gas-phase dissociation nOctSH → CH3CH2CH2CH2CH2CH2CH2CH2 + SH, parent molecule: 1-octanethiol
functional: r2SCAN-D4//ωB97X-D3(BJ)
remark: not checked against measurements
energy required to break the bond at T = 0 K: 2.91 eV